NaMnF3 (Fdd2) by r2SCAN+U -> ΔEf -2.9 eV per atom
thorium titanium silicide ThTiSi (P4/nmm) by r2SCAN+rVV10 -> ΔEf -0.6 eV per atom
zirconium tantalum silicide ZrTa2Si6 (C222) by DFT (r2SCAN) -> ΔEf -0.5 eV per atom
potassium bismuth oxide K3Bi5O12 (I4mm) by DFT (r2SCAN) -> ΔEf -1.3 eV per atom